Calculated properties

crystal; space group; functional; average volume per atom [Å^3/atom]
ordered Hf0.5Ti0.5VO4; #65; MACE-MPA-0 (machine-learned potential); 11.1
Cd5Sn3S8; #25; r2SCAN; 22.0